[DD-r2SCAN] magnesium oxide (MgO) [Fm3̄m, No. 225], B(Mg)-B(Mg) associate, lowest formation energy configuration for each q (remark: not checked against measurements): lowest principal value of the elastic dipole (positive if it expands the crystal) (charge 0) = -8.6 eV, middle principal value of the elastic dipole (positive if it expands the crystal) (charge 0) = -3.2 eV, highest principal value of the elastic dipole (positive if it expands the crystal) (charge 0) = 21.2 eV